Calculated properties

When Ba₄B₁₁O₂₀F [Cmc2₁, orthorhombic] is calculated with B3LYP, the calculated lowest direct bandgap is 6.83 eV.